Computed values

formula, symmetry, system, theory, remark, substitution energy [eV]
Fe4PdPt, F-43m, "Au_Fe defect, 1 out of 16", DFT (r2SCAN), -, 1.00
Hf3N6NbSc2, C2/m, "S_N defect (site 1 of 2), 1 out of 18", DFT (r2SCAN), doubtful, 2.51
Ca2InPd, P4/mmm, "Pb_In defect, 1 out of 8", hybrid DFT (HSE06), -, -0.22
La2OS2, Ibam, "Se_O defect, 1 out of 6", DFT (r2SCAN), -, 4.90
In5AlP5Sb, P3m1, "S substituting for P (site 2 of 5), 1 in 15", DFT (r2SCAN), doubtful, 0.29
Al2B2Fe, P4/mbm, "Ge_Al defect, 1 out of 16", rMS-RPBEl, doubtful: it includes the strain energy of another functional's geometry, 1.74
CdClI, -, "Br_Cl defect in a sheet, 1 out of 12", hybrid DFT (HSE06), -, 0.26
Fe2KRbSe4, C2, "Pb_Fe defect (site 2 of 2), 1 out of 8", DFT (r2SCAN), -, 1.42
Sb2Sc3Te, C2/m, "Sn_Sb defect, 1 out of 10", rev-vdW-DF2, doubtful: it includes the strain energy of another functional's geometry, 0.70
AlTi5Zn2, I4/mmm, "vanadium incorporated on the Ti sublattice (next to 4 Al and 8 Ti), 1 out of 20", DFT (LDA), doubtful: it includes the strain energy of another functional's geometry, 0.33
Cd6HgSe7, R3m, "Mg_Cd defect (site 4 of 6), 1 out of 18", vdW-DF2, doubtful: it includes the strain energy of another functional's geometry, -1.67
Zr7C2N5, P-1, "S substituting for N (site 1 of 3), 1 in 10", DFT (LDA), doubtful: it includes the strain energy of another functional's geometry, 2.23